r2SCAN+rVV10 run on N2O adsorbed at a hydroxylated wurtzite ZnO(0001) surface bearing 5.6 OH in bridging sites per nm², undissociated, 0.92 molecules/nm² (remark: the slab has an unscreened polarization field) finished: shortest nonbonded distance from adsorbate O to surface Zn = 2.89 Å, largest change in N-O bond length on adsorption = 0.001 Å, largest change in N-N bond length on adsorption = 0.000 Å